Calculated properties

Q: What does PBEsol give for tetragonal CrNbO4(100) surface (No. 119) (5.8 Å slab)?
A: The density of states within about 0.2 eV of the Fermi energy is 0.255 states/eV per atom, the spin polarization near E_F is 78.00 % and the largest local magnetic moment (spin contribution) is 2.172 μB.

Task: estimate the optB88-vdW result for tetragonal PtAu (No. 123).
Answer: density of states within about 0.2 eV of the Fermi energy 0.796 states/eV per atom and ⟨v_F⟩ 4.877 10⁵ m/s